DFT results

Crystal; Symmetry; System; Theory; Remark; Result
MnSiO4; Cmmm, #65; neutral O vacancy (VO) (next to 1 Mn and 2 Si), 36-atom supercell, elemental reference states; DFT (PBE); -; formation energy 3.15 eV
O'3-sodium nickel dioxide; C2/m, #12; neutral O vacancy (VO), 36-atom supercell, elemental reference states; DFT (PBEsol); -; formation energy 2.32 eV
Sn4GeCSi10; Pm, #6; -; SCAN; -; density of states within about 0.4 eV of the Fermi level 0.057 states/eV per atom
MgAl2; -; (11-20) surface slab, roughly 7 Å in thickness, a {110} face of the cubic parent, outermost aluminum substituted with cadmium; DFT (LDA); doubtful; density of states within about 0.2 eV of the Fermi level 0.300 states/eV per atom
PbGeO4; Pmn21; -; PW91; doubtful: the gap is so narrow that the bands may be inverted; hole mass (harmonic mean over directions) 1.940 m_e
(11-20)-oriented PbSiC2 surface; R3m, #160; 10.2-Å-thick slab; DFT (PBEsol); -; "mean distance to the nearest neighbour 1.887 Å; distance between the film's outermost nuclei 10.24 Å; shortest distance between two atoms 1.390 Å"
NbCo3; P63/mmc; Ti substituting for Nb, 1 in 6; DFT (LDA); -; "net spin moment of the cell 0.007 μB; largest spin moment on one atom 0.003 μB"
LiIn; Pm-3m, #221; -; DFT (PBEsol); -; lattice constant a 3.340 Å